Task: estimate the r2SCAN result for In₂AlP₃ (P-3m1) (biaxially strained by -2% in the (0001) plane).
Answer: density of states within about 0.2 eV of the Fermi level 0.438 states/eV per atom, Drude plasma energy (mean over directions) 5.248 eV, Drude plasma energy (in the basal plane) 5.299 eV, Drude plasma energy (along c) 5.144 eV, resistivity times mean free path, ρλ (mean over directions) 13.09 10⁻¹⁶ Ω m² and resistivity times mean free path, ρλ (in the basal plane) 12.50 10⁻¹⁶ Ω m²